DFT results

Zr2Ta2SiGe (space group Imma, #74) (under biaxial strain of +1% in the (001) plane) was studied in DFT-LDA, where its calculated band gap equals 0.0 eV. Within PET-OMat-S (machine-learned potential), Ti2CuIn (space group P4/mmm) (remark: without LO-TO splitting) is found to have a highest Γ-point phonon frequency of 262 cm^-1.